DFT results

compound, system, theory, remark, result
amorphous SiO2 with one OH group to six Si (modelled as Si36O75H6), "one H2 molecule, at one cell's lowest site, centred 3.14 Å from the nearest atom of the undisturbed glass, closest contact H to O 2.93 Å", PBE0-D3(BJ) on r²SCAN+rVV10 geometries, not checked against measurements; the glass is a bond-switching model, "solution energy E_sol (gas-phase reference, negative = bound) -0.16 eV"
"α-cristobalite SiO2(101) with 4.9 single silanols per nm², after adsorbing 1.2 HCl per nm²", "reaction HCl(g) → HCl(surface, split or whole), 1.63 nm² cell", rev-vdW-DF2//r²SCAN+rVV10, not checked against measurements, "mean ΔE_rxn from zero up to this coverage -0.49 eV; coverage-averaged reaction energy, 0.6 nm⁻² → this coverage -0.53 eV"
H-terminated Si(100)-(2×1) with one H per dimer atom, "reaction Si-H* + SiH2(NEt2)2 → Si-SiH2(NEt2)* + HNEt2 (ligand exchange on a hydrogen-ended surface), 1.18 nm² supercell", HSE06-D3(BJ)//r²SCAN+rVV10, not checked against measurements; a higher saddle may lie on the way; a lower path may exist; crowded by its periodic images; the saddle covers only part of the step; the saddle may be that of another motion, "activation energy with respect to the adsorbed reactant 0.86 eV; ΔETS with reactants at infinite separation as reference 0.07 eV; energetic span δE, max(Ej − Ei) with state j after state i, desorption included 0.86 eV"
*O3 → *O2 + *O on Rh(111) predosed with chlorine to 6.0 atoms nm⁻², supercell area of 1.01 nm², RPBE//rev-vdW-DF2, the saddle has no imaginary mode on a rigid slab; the saddle is mainly another motion than the bond's breaking, activation energy of the reverse reaction from the separately adsorbed products 2.11 eV; transition-state energy relative to the gas-phase reactant -1.04 eV